{"compound": "LaAlO3 (lanthanum aluminate)", "space_group": "No. 74", "system": "(001) biaxial strain, ε = +2.4%", "method": "r2SCAN", "electron band mass [m_0]": 0.65}